First-principles data

According to r²SCAN, As<sub>2</sub>CaMg<sub>4</sub>P<sub>2</sub>Sr (Cmmm) (remark: doubtful: the cell and its end members may not have kept one structure) has an energy of mixing from SrMg2AsP and CaMg2AsP in the Cmmm structure of 1.677 meV/atom.